{"formula": "a 4-atom Co cluster on bare ZrN(100)", "case": "lowest form found, unreacted with the surface", "xc": "RPBE", "remark": "the same calculation in r2SCAN+rVV10 missed its lab check", "cluster binding energy per atom vs. separated adatoms on the surface (positive = bound) [eV]": 0.67, "single-atom removal energy, referenced to an isolated adatom on the surface [eV]": 1.27, "formation energy per atom with respect to bulk metal [eV]": 1.21, "mean adsorption energy per atom relative to free atoms (positive = exothermic) [eV]": 3.14, "fragmentation energy into adsorbed clusters of 2 and 2 atoms [eV]": 1.03}
{"formula": "amorphous InGaZnO4 (cooled at 3 K/ps)", "case": "O atom (bonded to 1 In, 1 Ga and 1 Zn; 2.93 Å from the defect) at an O vacancy (charge 0; the missing O was bonded to 1 Ga and 2 Zn; nearest metals Zn at 1.5 Å, Ga at 1.7 Å, Zn at 1.9 Å, Zn at 3.2 Å and Zn at 3.5 Å)", "xc": "HSE06 on r2SCAN geometries", "remark": "such values missed their lab check; a learned potential made the glass", "NQCC C_Q for ¹⁷O [MHz]": 5.62}
{"formula": "isolated Ga⁰–Tl⁰ atom pair", "case": "lowest-energy electronic solution found, vs. two non-interacting atoms", "xc": "scalar-relativistic r2SCAN", "remark": "not checked against measurements; lacks spin-orbit coupling, which matters here", "pair interaction energy at an interatomic distance of 1.8 Å [eV]": 4.844, "pair interaction energy at an interatomic distance of 2 Å [eV]": 1.065, "pair interaction energy at an interatomic distance of 2.2 Å [eV]": -0.535, "pair interaction energy at an interatomic distance of 2.4 Å [eV]": -1.134}
{"formula": "interstitial O in amorphous In-Ga oxide (In:Ga = 2:1)", "case": "mean over sites", "xc": "HSE06 (relaxed in HSE06)", "remark": "a learned potential made the glass; not checked against measurements, and a related check on crystals missed", "(0/-) defect level below the bottom of the conduction band [eV]": 0.31, "(-/2-) defect level below the bottom of the conduction band [eV]": 1.30, "(0/2-) defect level above the top of the valence band [eV]": 1.68, "(0/-) defect level above the top of the valence band [eV]": 2.17, "(-/2-) defect level above the top of the valence band [eV]": 1.19}
{"formula": "zincblende AlN with 83.3% Ga cation substitution", "case": "zero stress, one Ga40Al8N48 special quasirandom structure (SQS)", "xc": "DFT (PBEsol)", "remark": "the same calculation in HSE06 missed its lab check", "calculated E_gap (counting any defect levels) [eV]": 2.1}
{"formula": "Si2ON2", "sg": "Cmc21", "case": "As on N's site", "xc": "r2SCAN with HSE06 band edges", "remark": "the host's gap may be too narrow; the carriers probably lie mostly on the host's atoms", "(0/2-) defect level above the top of the valence band [eV]": 5.59, "(0/2-) defect level below the bottom of the conduction band [eV]": 1.03}
{"formula": "CF3 adsorbed on a free monolayer of MoS2", "case": "coverage 0.72 per nm², intact", "xc": "HSE06-D3//r2SCAN+rVV10", "remark": "not checked against measurements", "energy of adsorption, negative when adsorption is favorable [eV]": -0.22}
{"formula": "F-43m SiGe with [Sb_Ge] = 1.5×10²¹ cm⁻³ (6.25% of Ge sites)", "case": "chemically ordered alloy, periodic neutral impurities, r2SCAN lattice of the undoped host, spin-orbit coupling neglected", "xc": "LAK on r2SCAN geometries", "remark": "not checked against measurements", "conduction valley offset ΔEL from the band edge (undoped host) [eV]": 0.450, "L-valley energy relative to the conduction band edge (doped minus undoped) [eV]": 0.014}
{"formula": "monoclinic HfO2", "sg": "P21/c", "case": "interstitial H next to interstitial N, charge +2, C1 symmetry", "xc": "PBEsol at r2SCAN's lattice", "remark": "the structure may be metastable in r2SCAN", "d(H···O) from the defect H to the closest acceptor it faces [Å]": 2.036, "d(N–H) at the defect [Å]": 1.051}
{"formula": "RuTi", "sg": "Pm-3m", "case": "Al on Ti's site, rich limits set by the pure elements or spontaneous vacancies, ignoring other compounds", "xc": "PBEsol on r2SCAN geometries", "remark": "not checked against measurements", "E_sol(Al), Ru-rich, μ_Al = E_bulk(Al) [eV]": -1.89, "E_sol(Al), Ti-rich, μ_Al = E_bulk(Al) [eV]": -0.38}
{"formula": "single Cr atom on freestanding monolayer 1H-WSe2 with a V_W defect", "case": "adsorption from the upper side, relaxed", "xc": "r2SCAN+rVV10", "remark": "this method missed its lab check", "z coordinate relative to the sheet's mid-plane [Å]": 0.00}
{"formula": "isolated O⁰–Pt⁰ atom pair", "case": "lowest-energy electronic solution found, vs. two non-interacting atoms", "xc": "scalar-relativistic ωB97M-V", "remark": "not checked against measurements", "pair interaction energy at an interatomic distance of 0.2 Å [eV]": 9730.3, "pair interaction energy at an interatomic distance of 0.25 Å [eV]": 6005.8, "pair interaction energy at an interatomic distance of 0.3 Å [eV]": 3889.1, "pair interaction energy at an interatomic distance of 0.35 Å [eV]": 2597.7, "pair interaction energy at an interatomic distance of 0.4 Å [eV]": 1800.2, "pair interaction energy at an interatomic distance of 0.45 Å [eV]": 1286.7}
{"formula": "otherwise H-covered Si(110)", "case": "band of the Si-H stretch of SiH bonded to three Si (one mode per cell) at the reacting site after the step SiH3* → SiH* + H2(g) (at two bonded surface atoms (Si-SiH3 and Si-H)), 1.3 nm² cell", "xc": "rev-vdW-DF2", "remark": "not checked against measurements; the product may have lower forms", "integrated IR absorption intensity per cell, polarised along the surface normal [km/mol]": 5.3}
{"formula": "the gas-phase dissociative ionization e⁻ + AlH(SiH3) → Al(SiH3) + H⁺ + 2 e⁻", "xc": "B2GP-PLYP-D3(BJ)//ωB97X-D3(BJ)", "remark": "not checked against measurements", "thermodynamic threshold (T = 0 K) [eV]": 15.71}
{"formula": "F/PtSi(011), Si-terminated, axes b < a < c", "case": "simulation cell of 1.58 nm² in the surface plane", "xc": "rev-vdW-DF2", "remark": "lies above a mixture of thinner and denser layers in rev-vdW-DF2; may be far too high, as forms that rebuild the surface were set aside", "work function at a coverage of 5.7 per nm² [eV]": 6.25, "adsorbate Bader charge, averaged over the adlayer, at 5.7 adsorbates/nm² [e]": -0.84}
{"formula": "a-In2O3", "case": "O atom (bonded to 3 In at 2.10 to 2.13 Å), defect-free, melt-quenched sample 2", "xc": "HSE06 on r2SCAN geometries", "remark": "such values missed their lab check; a learned potential made the glass", "NQCC C_Q for ¹⁷O [MHz]": 5.51}
{"formula": "Be-substituted wurtzite ZnO (25% cation-site substitution)", "case": "zero stress, one Zn36Be12O48 special quasirandom structure (SQS)", "xc": "HSE06 hybrid DFT", "remark": "not checked against measurements; functionals disagree widely", "electromechanical coupling coefficient k_t² [%]": 1.8}
{"formula": "polar orthorhombic (Pca21) Hf0.5Zr0.5O2 with Ca on 3.12% of the cation sites and compensating vacancies on 1.56% of the O sites", "case": "(111) film at 0% biaxial strain, one quasi-random Zr16Hf15CaO63 cell", "xc": "DFT (PBEsol)", "remark": "not checked against measurements", "a-axis lattice parameter [Å]": 5.243, "cell length b [Å]": 5.044, "c [Å]": 5.076}
{"formula": "the intermediate in the aqueous cleavage of the Si-O bond of Si(OH)3-OZr(OH)3 (a cluster model of a silicate of Zr) by H3PO4", "case": "3 further explicit waters, etchant at 1 mol/L, associative path; at this point: adduct", "xc": "ωB97M-V/SMD//B3LYP-D4", "Si–O(leaving group) Wiberg bond index": 0.47, "q_IAO(central Si) [e]": 1.89, "IAO charge on the leaving O [e]": -0.82}
{"formula": "Mo_W + H adatom pair in a suspended 2H-WSe2 monolayer", "xc": "r2SCAN+rVV10", "remark": "the same atoms are lower as another defect; not checked against measurements", "complex binding energy (> 0 is attractive) for neutral pair from neutral constituents [eV]": 0.17}
{"formula": "Si-terminated TiSi(210) (lattice constants b < c < a) with adsorbed SiBrI3", "xc": "detailed balance with unit sticking on r2SCAN+rVV10//rev-vdW-DF2", "remark": "the same calculation in rev-vdW-DF2 missed its lab check on binding energies; an adsorbate has partly split; some starts fell apart, so it may be short-lived", "lg(k_des/s⁻¹) at T = 200 °C": -5.9, "lg(k_des/s⁻¹) at T = 300 °C": -2.0, "lg(k_des/s⁻¹) at T = 400 °C": 0.7}
{"formula": "gaseous BMe2(acac)", "case": "acac: acetylacetonato", "xc": "PBE0-D3(BJ)", "closest B-C separation between the central atom and its ligands [Å]": 1.590, "maximum centre–ligand B–C bond distance [Å]": 1.600, "r(B-O) between the central atom and the ligand [Å]": 1.551, "partial charge on the central B from IAO population analysis [e]": 0.42, "Bader charge of the central B atom [e]": 2.12}
{"formula": "zinc blende Al0.75Sc0.25N with Gd on 2.08% of the cation sites", "case": "stress-free, one quasi-random Al35Sc12GdN48 cell", "xc": "DFT-LDA", "remark": "not checked against measurements", "ΔE relative to wurtzite [meV per formula unit]": 104.2}
{"formula": "amorphous In-Ga-Zn-O (In:Ga:Zn = 1:2:1)", "case": "O atom (bonded to 1 In, 1 Ga and 2 Zn; 3.26 Å from the defect) at interstitial H (charge -1; as a hydroxyl; nearest metals Ga at 2.5 Å, Ga at 2.6 Å, Ga at 2.9 Å, Ga at 3.0 Å and Zn at 3.2 Å)", "xc": "HSE06 on r2SCAN geometries", "remark": "such values missed their lab check; a learned potential made the glass; metals trap two of the electrons, and in HSE06 such forms are almost never as stable as charge +1", "NQCC C_Q for ¹⁷O [MHz]": -1.73}
{"formula": "tetragonal magnesium difluoride", "case": "hafnium substitutional on magnesium", "xc": "r2SCAN meta-GGA", "shortest Hf–F separation, defect charge +1 [Å]": 2.03, "off-centre displacement of the Hf atom at charge +1 [Å]": 0.01, "shortest Hf–F separation, defect charge 0 [Å]": 2.08, "off-centre displacement of the Hf atom at charge 0 [Å]": 0.12, "shortest Hf–F separation, defect charge -1 [Å]": 2.01, "off-centre displacement of the Hf atom at charge -1 [Å]": 0.41}
{"formula": "Ni(CH2CHCH2)(a) → Ni(CH2CHCH)(a) + H(a) on NiAl(110)-Al/Ni", "xc": "harmonic transition-state theory on RPBE//rev-vdW-DF2", "log10(k1/s⁻¹), forward step, T = 200 °C": -2.5, "log10(k1/s⁻¹), forward step, T = 300 °C": 0.0, "log10(k1/s⁻¹), forward step, T = 400 °C": 1.8, "common logarithm of the rate constant of the back reaction in s⁻¹ per site, at 300 °C and unit coverages": 8.0}
{"formula": "Pca2₁ Hf0.5Zr0.5O2 with 6.25% Ti on the cation sites", "case": "(001) film, +3% biaxial strain, one Hf15Zr15Ti2O64 SQS", "xc": "r2SCAN+rVV10", "average volume per cation [Å³]": 34.76, "mean displacement of the anions along the polar axis from the cubic fluorite positions [Å]": 0.218, "mean biaxial stress (tension positive) [GPa]": 9.8}
{"formula": "N2 adsorbed on Mo(110) with an B precoverage of 23.2 nm⁻²", "case": "simulation cell of 1.12 nm² in the surface plane", "xc": "rev-vdW-DF2", "remark": "this method missed its lab check on clean surfaces", "Ead (negative = bound) [eV]": -0.51, "adsorption energy relative to that on the clean surface (positive = destabilized) [eV]": 1.10}
{"formula": "H2S adsorbed on β-Si3N4(0001) with 6.0 OH and 6.0 NH per nm²", "case": "coverage 0.67 per nm², intact", "xc": "r2SCAN+rVV10", "remark": "the surface is metastable, as it has a lower form", "q_ads (Bader, net) [e]": 0.03, "ΔE_vac on adsorption [eV]": -0.04}
{"formula": "an extra Al atom in amorphous Sc2O3", "case": "charge +1, Fermi level at mid-gap, mean over cells' lowest sites", "xc": "PBEsol on r2SCAN geometries", "remark": "not checked against measurements; a learned potential made the glass; charge or spin leaves the guest in some cells; the glass settled further in some cells", "E_sol (ref. bulk Al) [eV]": -1.44, "solution energy relative to a free aluminum atom [eV]": -5.25}
{"formula": "gas-phase dissociative ionization e⁻ + MoO2Cl2(NHMe2) → MoO2Cl(NHMe2) + Cl⁺ + 2 e⁻", "xc": "PBE0-D3(BJ)//ωB97X-D3(BJ)", "remark": "not checked against measurements", "thermodynamic threshold (T = 0 K) [eV]": 16.32}
{"formula": "single Co atom on freestanding 1H-WS2 monolayer with two adjacent S vacancies in the top S layer", "xc": "r2SCAN+rVV10", "remark": "not checked against measurements", "penetration barrier from above, relative to the landing site [eV]": 3.33, "Ea for penetration of the sheet from below, from the landing site [eV]": 2.06}